{"compound": "trigonal Nb4MoCN4", "space_group": "P3m1", "system": "neutral antisite N on the C sublattice, 40 atoms per supercell", "method": "r2SCAN", "density of states within about 0.4 eV of the Fermi energy [states/eV per atom]": 0.137}